Within DFT (PBEsol), the V(Hf)× defect in intermetallic HfFePd₆ (P6₃/mmc) (32-atom supercell, elemental reference states) is found to have a defect formation energy of 4.65 eV.
Within PET-OMat-S+D3(BJ) (machine-learned potential), the V(Se)× defect (next to 1 Hf and 2 Sn) in HfSnPtSe₆ (hafnium tin platinum selenide) (Cm) (27-atom supercell, elemental reference states) is found to have a defect formation energy of 1.78 eV.
Within SevenNet-0 (machine-learned potential), the V(Sr)× defect in SrZnO₂ (strontium zinc oxide) (P3₁21) (36-atom supercell, elemental reference states) is found to have a defect formation energy of 6.24 eV.
The La(Mn)× defect in intermetallic La₂MnIr₃ (R3̄m) (24-atom supercell, elemental reference states) was studied in hybrid DFT (HSE06) (remark: doubtful: it includes the strain energy of another functional's geometry), where its defect formation energy equals 1.17 eV.
The Au(Al)× defect (5-fold site) in intermetallic La₂Pd₄AuAl₃ (P4̄m2) (40-atom supercell, elemental reference states) was studied in DFT (PBEsol), where its defect formation energy equals 0.29 eV.
The V(Br)× defect (5-fold site) in Rb₂ZrBr₆ (rubidium zirconium bromide) (I4/m) (36-atom supercell, elemental reference states) was studied in DFT (PBEsol), where its defect formation energy equals 3.00 eV.
The Oᵢ× defect in Ba₆GaSb₂ (barium gallium antimonide) (P31m) (27-atom supercell, elemental reference states) was studied in DFT (r2SCAN), where its defect formation energy equals -5.40 eV.
The V(Zn)× defect (site 1 of 2) in Mg₂Zn₃Te₅ (magnesium zinc telluride) (I4̄m2) (30-atom supercell, elemental reference states) was studied in DFT (r2SCAN), where its defect formation energy equals 3.07 eV.
The V(Sb)× defect (10-fold site) in Au₃In₄Sb₂ (gold indium antimonide) (P3m1) (36-atom supercell, elemental reference states) was studied in PET-OMAD-S (machine-learned potential), where its defect formation energy equals 0.20 eV.
Within DFT (r2SCAN), the V(Sc)× defect in YScO₂ (yttrium scandium oxide) (R3̄m) (28-atom supercell, elemental reference states) is found to have a defect formation energy of 2.68 eV.
Within DFT (r2SCAN), the V(Sc)× defect (6-fold site) in Sc₃Al₃N₂O₆ (C2/m) (28-atom supercell, elemental reference states) is found to have a defect formation energy of 10.01 eV.
A neutral Pd-on-P antisite (4-fold site) in Ca2Pt2Pd2P3 (I-4m2) (36-atom cell, from the pure elements) was studied in PET-MAD-S 1.6 (machine-learned potential), where its defect formation energy equals 2.70 eV.
The V(In)× defect (site 5 of 5) in intermetallic Sr₃ScIn₁₂ (P4/mmm) (32-atom supercell, elemental reference states) was studied in WC (remark: doubtful: it includes the strain energy of another functional's geometry), where its defect formation energy equals 1.02 eV.
Within DFT (r2SCAN), the V(C)× defect (next to 3 Hf and 3 Mo) in Ti₂Hf₂MoC₅ (titanium hafnium molybdenum carbide) (R3̄m) (40-atom supercell, elemental reference states) is found to have a defect formation energy of 0.32 eV.
Within WC, the V(F)× defect (site 1 of 3) in CuZnF₅ (copper zinc fluoride) (C2/c) (28-atom supercell, elemental reference states) (remark: not the ground state; doubtful: it includes the strain energy of another functional's geometry) is found to have a defect formation energy of 1.22 eV.
Within DFT (PBEsol), the Seᵢ× defect in Cd₅Zn₂S₆Se (R3m) (42-atom supercell, elemental reference states) is found to have a defect formation energy of 1.89 eV.
A neutral F vacancy in AlSeO4F (P-1) (28-atom cell, from the pure elements) was studied in DFT (r2SCAN) (remark: doubtful: the cell, or its vacuum, may be too small for this result), where its defect formation energy equals 5.82 eV.
The Cᵢ× defect in Hf₆ZrC₃N₄ (C2/m) (42-atom supercell, elemental reference states) was studied in DFT (r2SCAN), where its defect formation energy equals 4.54 eV.
Within hybrid DFT (HSE06), the Oᵢ× defect in Cs₂Li₄AsSb (Pmm2) (32-atom supercell, elemental reference states) (remark: doubtful: it includes the strain energy of another functional's geometry) is found to have a defect formation energy of -2.18 eV.
A neutral Se-on-S antisite (site 1 of 4) in Sn4S6SeTe (Cm) (24-atom cell, from the pure elements) was studied in DFT-LDA (remark: doubtful: it includes the strain energy of another functional's geometry), where its defect formation energy equals 0.18 eV.
Within SevenNet-0 (machine-learned potential), the Siᵢ× defect in GeSi₇ (Pmn2₁) (32-atom simulation cell, Si-rich chemical potentials) is found to have a defect formation energy of 2.75 eV.
Within PET-OMat-S (machine-learned potential), the V(Ni)× defect (4-fold site) in Pt₂Ni₃B₂ (platinum nickel boride) (C2/m) (35-atom supercell, elemental reference states) is found to have a defect formation energy of 0.84 eV.
Within PET-MAD-S 1.6 (machine-learned potential), the V(Pt)× defect (site 3 of 3) in Pt₅NiGe₄ (platinum nickel germanide) (Amm2) (30-atom supercell, elemental reference states) is found to have a defect formation energy of 1.16 eV.
The V(W)× defect (next to 3 Nb and 5 W) in intermetallic NbW₂ (P3̄m1) (36-atom simulation cell, Nb-rich chemical potentials) was studied in r2SCAN+SOC (remark: doubtful: it includes the strain energy of another functional's geometry), where its defect formation energy equals 4.14 eV.